## Cr2CdC (space group #160)
DFT (PBEsol) results
remark: without LO-TO splitting
highest-frequency Γ mode without LO–TO splitting: 714 cm⁻¹

## CaNi2Pd2Al6 (space group #38)
r2SCAN meta-GGA results
calculated band gap E_g: 0.0 eV

## Ca2ScRuO6 (space group #12)
r2SCAN meta-GGA results
atomic volume: 12 Å^3/atom

## Mg2Mn4Se4TeS (space group #8)
DFT (PBEsol) results
maximum spin magnetic moment on a single atom: 4.323 μB

## NaTaF6 (space group #225), +1% biaxial strain parallel to (111)
PET-OMat-S+D3(BJ) (machine-learned potential) results
atomic volume: 19 Å^3/atom

## orthorhombic FeS2, uniaxial strain ε = -1.2% along [010]
PET-OMAD-S+D3(BJ) (machine-learned potential) results
strain energy: 2.355 meV/atom
stress along the uniaxial loading direction (positive for tension): -5.072 GPa

## Ta3W5 (space group #155)
EAM (force field) results
atomic volume: 17 Å^3/atom

## C2H6Hg (space group P21/c)
r²SCAN+D3(BJ) results
remark: doubtful
harmonic mean of the directional hole effective masses: 2.149 mₑ

## Mg6MnAs2 (space group P-62m), P-62m order with 50% unlike pairs
DFT (PBEsol) results
lattice parameter a: 7.163 Å
lattice parameter c: 3.985 Å
ρ: 3.288 g/cc
mean nearest-neighbour distance: 2.766 Å

## Cs3NbO4 (space group #44), +1.5% biaxial strain parallel to (001)
r2SCAN meta-GGA results
electron band mass: 0.55 mₑ

## SrCuCrS3 (space group #11), uudd state
HSE06 hybrid DFT results
calculated band gap E_g: 1.7 eV

## Ag3TlZrS4 (space group #215)
BEEF-vdW results
bulk modulus: 28 GPa

## Pd6Si (space group #123)
PET-OMat-S (machine-learned potential) results
lowest q = 0 optical phonon frequency ν_opt (minus sign if imaginary): 76.68 cm⁻¹

## LaCoNb2O7Br (space group #123)
TASK results
calculated band gap E_g: 0.0 eV

## La4GePTe2 (space group Cmmm)
DFT (PBEsol) results
DOS within ~0.4 eV of E_F: 0.401 states/eV per atom
relative energy E_rel (reference: P2/m ordering): 85.27 meV/atom

## Nb3Ti4Ge4 (space group #71), keeping the Nb3Co4Ge4 lattice
r2SCAN meta-GGA results
calculated band gap E_g: 0.0 eV